We ran r²SCAN on Na2MgSiSe4 in No. 121 (remark: without LO-TO splitting) and found that its ω_max(Γ) is 437 cm^-1. We ran HISS on FeNb3 in No. 225 (remark: doubtful: a missing or small moment may come from starting with too little spin, or none; without LO-TO splitting) and found that its ω_max(Γ) is 261 cm^-1. We ran r²SCAN on Cu3Ni2 in No. 12 and found that its volumetric mass density is 9.331 g/cc, its mean nearest-neighbour (NN) spacing is 2.479 angstrom, its cell parameter a is 7.837 angstrom, its length of lattice vector b is 3.540 angstrom, its c-axis length is 5.549 angstrom and its conventional unit cell angle β is 134.6 °. When AgCu2Ir3Sc6 in No. 71 is calculated with r2SCAN-L, the V/N is 17 A^3/atom. When Al5Ni4Ti in No. 123 (on the lattice of CoNi4Al5) is calculated with OFR2, the N(E) within ~0.2 eV of EF is 0.440 states/eV per atom. We ran r²SCAN on AlScN2 in No. 115 (at 8 GPa) and found that its lowest zone-center optical phonon frequency (negative if imaginary) is 278.5 cm^-1, its directionally averaged lattice thermal conductivity κL at 300 K is 97.67 W/m-K, its phonon thermal conductivity perpendicular to the c-axis at 300 K is 116.0 W/m-K, its κL along the c axis at 300 K is 60.93 W/m-K and its isotropic average of the lattice thermal conductivity tensor at 300 K in the absence of isotopic disorder is 97.75 W/m-K. When CuYS2 in No. 156 is calculated with TASK, the electron band mass is 0.82 m_e. We ran BEEF-vdW on Li3Tl in Fm-3m (at 3 GPa) and found that its N(E) within ~0.2 eV of EF is 0.366 states/eV per atom and its average Fermi velocity is 8.899 10⁵ m/s.